Calculated properties

an intermediate of the gas-phase ligand exchange Ni(CH2CHCH2)2 + SiH3N(CH3)2 → Ni(CH2CHCH2)(N(CH3)2) + SiH3CH2CHCH2, singlet, with both the old and the new bonds; PW6B95-D3(BJ)//ωB97X-D3(BJ) (remark: not checked against measurements); ΔH_298 with respect to the isolated reactants: 60.8 kJ mol⁻¹
HfSiO4 in I41/amd, B on Si's site next to F on O's site, charge +1, spin 1/2, about Cs symmetry, nucleus: B with 3 O at 1.35 to 1.43 Å, part of the defect, 1.43 Å from the atom with the most spin; r²SCAN on HSE06 geometries; nuclear quadrupole coupling constant of ¹¹B: 3.32 MHz; local spin population from Voronoi analysis: -0.020 electrons
Cu$_{9}$Mg$_{2}$Y in P6$_{3}$/mmc, structure optimized with r2SCAN; HSE06 + Boltzmann transport with a constant mean free path (remark: not checked against measurements); relative resistivity change in a transverse magnetic field (orbital effect, averaged over three axes, B times mean free path of 100 T nm): 10 %; relative resistivity change in a transverse magnetic field (orbital effect, averaged over three axes, B times mean free path of 1000 T nm): 170 %; orbital Δρ/ρ (B ∥ I, three-axis average, Bℓ = 100 T nm): 5.1 %; orbital Δρ/ρ (B ∥ I, three-axis average, Bℓ = 1000 T nm): 53 %
cubic Y2O3 in Ia-3, Al on Y's site next to a vacancy of O, charge -1, spin 1/2, on the Y site with 6 O at a mean 2.28 Å, about C1 symmetry, nucleus: O with 4 Y at 2.25 to 2.34 Å, 4.35 Å from the atom with the most spin; DD-PBE0 on HSE06 geometries; isotropic ¹⁷O hyperfine constant A$_{iso}$: -7.14 MHz; anisotropic ¹⁷O hyperfine coupling constant b (A∥ = a + 2b): -1.38 MHz; ¹⁷O NQCC: -0.84 MHz; local spin population from Voronoi analysis: 0.027 electrons